Simulation summary

formula; space group; method; remark; result
rhombohedral PtBiO4; R-3, #148; r2SCAN+rVV10; -; volume per atom 12 Å³ per atom
orthorhombic Zr3GaN5; Pbam, #55; DFT (r2SCAN); -; volume per atom 13 Å³ per atom
orthorhombic VCuRb2O4; Cmc2_1, #36; DFT (r2SCAN); -; total magnetic moment per atom 0.0 μ_B/atom
HgNiSe2; I212121; r2SCAN+rVV10; -; "density 7.37 g/cm^3; energy above the convex hull of competing phases 131 meV atom⁻¹; cohesive energy (E_coh) 2.96 eV per atom; N(EF) 0.09 per eV per atom"
monoclinic In2MgSrO5; C2/m, #12; DFT (r2SCAN); -; enthalpy of formation -2.3 eV per atom
Co4NiGa5; P4/m; DFT (r2SCAN); -; "maximum atomic magnetic moment μ_max 0.90 Bohr magnetons; volume magnetization μ0M 0.00 T; magnitude of the spin polarization at the Fermi level 0.00 %; energy by which FM order is favored over the best competing order -15 meV per magnetic atom"
monoclinic CrMoTi2; C2/m, #12; DFT (r2SCAN); -; "maximum atomic magnetic moment μ_max 2.44 Bohr magnetons; volume magnetization μ0M 0.00 T; magnitude of the spin polarization at the Fermi level 0.00 %; energy by which FM order is favored over the best competing order -156 meV per magnetic atom"
Mn2Co3Ge; R-3m; DFT (r2SCAN); -; bulk modulus B 142 GPa
hexagonal ZrSr3O5; P-6m2, #187; DFT (r2SCAN); -; enthalpy of formation -3.1 eV per atom
triclinic InAg2SbO6; P-1, #2; r2SCAN+rVV10; -; enthalpy of formation -1.1 eV per atom
hexagonal SrNaP(10-11); P-62m, #189; DFT (r2SCAN); may be polar; γ_surf 0.7 J/m2
monoclinic Au2Zn2O3; C2/m, #12; DFT (r2SCAN); -; total magnetic moment per atom 0.0 μ_B/atom
monoclinic Ti2Fe2O7; Cc, #9; r2SCAN+U; -; enthalpy of formation -2.5 eV per atom
trigonal InNaSb(0001); P-3m1, #164; r2SCAN+rVV10; -; ionization potential (IP) 2.4 eV
ZrRuP2; Pbcn; r2SCAN+rVV10; -; enthalpy of formation -1.0 eV per atom
orthorhombic RbPO3; Immm, #71; DFT (r2SCAN); -; total magnetic moment per atom 0.0 μ_B/atom